| compound | symmetry | method | result |
|---|---|---|---|
| Ga2Ni15FeSb2(10-14) slab | R-3m | DFT-r2SCAN | surface energy σ 1.79 J/m^2 |
| Zr5Cs4O12 | P6_3/mmc | r²SCAN+rVV10 | formation energy -3.07 eV atom⁻¹ |